amorphous In-Zn-O with In:Zn = 1:2, O atom (bonded to 3 In and 1 Zn; 3.46 Å from the defect) at an O vacancy holding one H (charge -1; as H on metal; the missing O was bonded to 2 In and 2 Zn; nearest metals Zn at 1.9 Å, In at 2.1 Å, Zn at 2.4 Å, In at 2.5 Å and Zn at 2.9 Å) / r²SCAN (remark: not checked against measurements; a learned potential made the glass; it may ionize in a larger cell; metals trap two of the electrons, and in HSE06 such forms are almost never as stable as charge +1; includes a lasting rearrangement of the glass; without the cell's charged background, about 0.2 eV higher per unit of positive charge; with the core hole its sign may differ) / initial-state oxygen 1s core-electron binding energy minus its mean value in the film without defects: -0.04 eV / initial-state ΔBE(O 1s) vs. the same atom without the defect: 0.06 eV
fully NH-covered TiN(111), with NH on the N sites that continue the bulk lattice, N atom (in C6H18N3Ti; bonded to 2 H and Ti) of the adsorbed product of the step N-Ti(NEtMe)3* + NH3 → N-Ti(NH2)(NEtMe)2* + HNEtMe (earlier: Ti(NEtMe)4 binds at N-H and loses NEtMe as HNEtMe), 1.08 nm⁻² coverage / r2SCAN+rVV10 (remark: an idealized termination; the product may have lower forms) / N–H bond length: 1.01 Å / N–Ti bond length: 1.98 Å / height h above the top non-H atom of the adsorbate-free slab: 2.5 Å